Simulation summary

| Formula | Space group | Functional | ρ [g cm⁻³] | Energy relative to competing phases [meV per atom] | Crystal binding energy relative to isolated atoms [eV atom⁻¹] |
|---|---|---|---|---|---|
| Li2Cu3MgO6 | P-1 | r2SCAN meta-GGA | 4.74 | 29 | 4.25 |